Within GGA-PBE, δ-hafnium(III) nitride is found to have a G_H of 156.9 GPa, a Young's modulus (Voigt–Reuss–Hill average) of 394.7 GPa, a ν_VRH of 0.258, a polycrystalline P-wave velocity of 5.922 km/s, a polycrystalline transverse sound velocity of 3.382 km/s and a Debye temperature from elastic wave velocities of 493.6 K. Measurements on it find a shear modulus of 202 GPa (cubic), a Young's modulus of 464 GPa (NaCl type), a Poisson's ratio of 0.25 (cubic) and a Debye temperature of 421 K (calorimetric).
Within GGA-PBEsol, Ga2NAs [P3m1] is found to have a density of 5.699 g cm⁻³, a mean NN distance of 2.090 Å, a lattice parameter a of 3.571 Å, a lattice parameter c of 6.025 Å and an average distance from the As site to its 4 nearest neighbors of 2.372 Å.